First-principles data

Calculations on a (112̄0)-oriented HgZnS₂ surface (R3m) (d_slab = 7.9 Å) with DFT (LDA) yield an ionization energy of 6.07 eV.
Calculations on a Te substitutional on Se in a sheet of Hf₂S₃Se (1 out of 6) with MS0 yield an ionization energy of 6.26 eV.
Calculations on a (1 1 0)-oriented BeZnS₂ surface (I4̄2d) (d_slab = 3.6 Å) with MS0 yield an ionization energy of 6.85 eV.
With r²SCAN+D3(BJ)-ATM, we obtain for a (1 0 0)-oriented Sr₅S₄Se surface (C2/m) (d_slab = 12.3 Å) an ionization energy of 3.50 eV.
Calculations on a sheet of CaZnAsCl (R-3m) (2 layers) with DFT (LDA) yield an ionization energy of 4.98 eV.
Calculations on the (11-20) surface of MgPbSnSe3 (P3m1) (8.3 Å film) with DFT-PBEsol yield an ionization energy of 4.77 eV.
Calculations on a (1 1 0)-oriented BaScAuTe₃ surface (P2₁/m) (d_slab = 11.5 Å) with rev-vdW-DF2 yield an ionization energy of 4.41 eV.
With DFT (LDA), we obtain for a neutral Ca vacancy in a sheet of CaPS3 (40-atom cell) (remark: doubtful) an ionization energy of 6.87 eV.
Calculations on the (010) surface of SrMgH4 (Cmc21) (13.3 Å film) with DFT-HSE06 yield an ionization energy of 5.49 eV.
With r²SCAN+D3(BJ), we obtain for a two-dimensional (2D) nanosheet of As (P3̄m1) (4-layer stack) an ionization energy of 4.65 eV.
With r²SCAN+D3(BJ)-ATM, we obtain for a (0 1 0)-oriented Sr₂ZrSnO₆ surface (P2₁/c) (d_slab = 5.8 Å) an ionization energy of 5.25 eV.
Calculations on the (10-10) surface of MnSe (P63mc) (14.3 Å film) with DFT-HSE06 (remark: not the ground state) yield an ionization energy of 5.45 eV.
With r²SCAN+D3(BJ)-ATM, we obtain for a (112̄0)-oriented Li₂ZrF₆ surface (P3̄1m) (d_slab = 10.0 Å) an ionization energy of 8.71 eV.
With MS-B86bl, we obtain for a sheet of Sn2SSe3 (R-3m) (1 layer) an ionization energy of 6.12 eV.
Calculations on a two-dimensional (2D) nanosheet of CaS₂O₆ with HISS yield an ionization energy of 9.90 eV.
With DFT-r2SCAN, we obtain for a (1 0 1)-oriented Rb₂ZrCl₄Br₂ surface (I4/m) (d_slab = 6.0 Å) an ionization energy of 7.05 eV.
With DFT-r2SCAN, we obtain for the (11-20) surface of MgSnO3 (R3c) (7.9 Å film) an ionization energy of 7.04 eV.
Calculations on a (0 1 0)-oriented CsCl₂ surface (C2/m) (d_slab = 11.8 Å) with DFT-HSE06 yield an ionization energy of 6.05 eV.
Calculations on a (1 1 0)-oriented Pb₃Sn₂SeTe₄ surface (I4/mmm) (d_slab = 6.3 Å) with DFT-PBEsol yield an ionization energy of 4.06 eV.
With vdW-DF-cx, we obtain for a (001) film of SrCo4Ge6 (about 8 Å thick (on the ordered crystal's own axes)) an ionization energy of 4.42 eV.
Calculations on a (0 0 1)-oriented LiO₂ surface (Pbca) (d_slab = 11.0 Å) with DFT (LDA) yield an ionization energy of 5.12 eV.
With DFT-PBEsol, we obtain for a (1 0 0)-oriented InAl₄PSb₄ surface (I4̄) (d_slab = 9.6 Å) an ionization energy of 4.96 eV.
With DFT-HSE06, we obtain for a (1 0 0)-oriented AlZrTaO₆ surface (P4₂nm) (d_slab = 4.7 Å) an ionization energy of 8.75 eV.
With DFT-PBEsol, we obtain for the (11-20) surface of Ga4AlN2P3 (R3m) (7.2 Å film) an ionization energy of 5.44 eV.